Computed values

Cr2MnTe4 (Fd-3m, No. 227) by r²SCAN+rVV10 -> nearest neighbours (Mn–Te) 2.68 Å, nearest neighbours (Cr–Te) 2.75 Å
TaOBr3 (C2/m, No. 12) by r²SCAN+rVV10 -> nearest neighbours (Ta–O) 1.92 Å, nearest neighbours (Ta–Br) 2.43 Å
ZrTiAs2 (P63mc) by r2SCAN -> nearest neighbours (Ti–As) 2.54 Å, nearest neighbours (Zr–As) 2.68 Å
Nb2LaSrO8 (I-4, No. 82) by r2SCAN -> nearest neighbours (Nb–O) 1.86 Å, nearest neighbours (La–O) 2.50 Å, nearest neighbours (Sr–O) 2.55 Å
Rh5HfY2B2 (P4/mbm, No. 127) by r2SCAN -> nearest neighbours (Rh–B) 2.25 Å, nearest neighbours (Hf–Rh) 2.78 Å, nearest neighbours (Y–B) 2.80 Å
C24H20N4O4 (P-1, No. 2) by r²SCAN+rVV10 -> nearest neighbours (H–N) 1.04 Å, nearest neighbours (C–H) 1.08 Å, nearest neighbours (C–O) 1.25 Å, nearest neighbours (C–N) 1.34 Å, nearest neighbours (C–C) 1.37 Å
K2CuF4 (Cmce) by r²SCAN+U -> nearest neighbours (Cu–F) 1.90 Å, nearest neighbours (K–F) 2.60 Å
Au4Ag4Ca (I4/mmm, No. 139) by r2SCAN -> nearest neighbours (Ag–Ag) 2.84 Å, nearest neighbours (Au–Au) 2.92 Å, nearest neighbours (Ca–Ag) 3.00 Å
VF3 (I41/a) by r²SCAN+U -> nearest neighbours (V–F) 1.91 Å
VFeGe (C2/m) by r2SCAN -> nearest neighbours (Fe–Ge) 2.41 Å, nearest neighbours (V–Fe) 2.53 Å, nearest neighbours (V–V) 2.62 Å
Ga3Ti4Hf2C3 (C2/c, No. 15) by r2SCAN -> nearest neighbours (Ti–C) 2.11 Å, nearest neighbours (Hf–C) 2.25 Å, nearest neighbours (Ti–Ga) 2.78 Å
Ru4Ta3 (Pnma, No. 62) by r2SCAN -> nearest neighbours (Ta–Ru) 2.49 Å
UCuNaTe3 (Cmcm, No. 63) by r²SCAN+rVV10 -> nearest neighbours (Cu–Te) 2.60 Å, nearest neighbours (U–Te) 3.06 Å, nearest neighbours (Na–Te) 3.27 Å
Sc8Co2Bi (C2/m) by r2SCAN -> nearest neighbours (Sc–Co) 2.54 Å, nearest neighbours (Sc–Bi) 3.13 Å
VIn2CsCl6 (P21/c, No. 14) by r²SCAN+U+rVV10 -> nearest neighbours (V–Cl) 2.37 Å, nearest neighbours (In–Cl) 2.93 Å, nearest neighbours (Cs–Cl) 3.48 Å
AlWGe (P3212, No. 153) by r2SCAN -> nearest neighbours (Al–Ge) 2.61 Å, nearest neighbours (W–Ge) 2.63 Å
Mo3Ho2Si4 (P21/c, No. 14) by r2SCAN -> nearest neighbours (Si–Si) 2.50 Å, nearest neighbours (Mo–Si) 2.52 Å, nearest neighbours (Ho–Si) 2.79 Å
V5C2 (C2/c, No. 15) by r2SCAN -> nearest neighbours (V–C) 2.05 Å
TaPtSe5 (Cmcm) by r²SCAN+rVV10 -> nearest neighbours (Pt–Se) 2.49 Å, nearest neighbours (Ta–Se) 2.62 Å
AuPdCaSr (F-43m, No. 216) by r2SCAN -> nearest neighbours (Ca–Pd) 3.17 Å, nearest neighbours (Sr–Au) 3.17 Å, nearest neighbours (Sr–Pd) 3.17 Å
AlRhZr (P-62m, No. 189) by r2SCAN -> nearest neighbours (Rh–Al) 2.53 Å, nearest neighbours (Zr–Rh) 2.78 Å
Tc2O5F4 (P21/c) by r²SCAN+rVV10 -> nearest neighbours (Tc–O) 1.65 Å, nearest neighbours (Tc–F) 1.84 Å
CrZrP (I4/mmm, No. 139) by r2SCAN -> nearest neighbours (Cr–P) 2.50 Å, nearest neighbours (Zr–P) 2.70 Å
ZnAu3Ag4 (C2/m, No. 12) by r2SCAN -> nearest neighbours (Ag–Zn) 2.79 Å, nearest neighbours (Ag–Ag) 2.85 Å, nearest neighbours (Au–Au) 2.85 Å, nearest neighbours (Au–Zn) 2.86 Å